When the surface reaction CH$_{3}$NHCH_ads → CH$_{3}$NHC_ads + H_ads on single-crystal Ru(10$\bar{1}$1) is calculated with harmonic transition-state theory on r2SCAN+rVV10//rev-vdW-DF2 (remark: the same calculation in rev-vdW-DF2 missed its lab check on barriers), the log₁₀ of the forward rate constant k$_{f}$ (s⁻¹) at 200 °C is 11.4, the log₁₀ of the forward rate constant k$_{f}$ (s⁻¹) at 300 °C is 11.8, the log₁₀ of the forward rate constant k$_{f}$ (s⁻¹) at 400 °C is 12.1 and the log10 of the site-normalized backward rate constant in s⁻¹ at unit coverages, 300 °C is 3.6.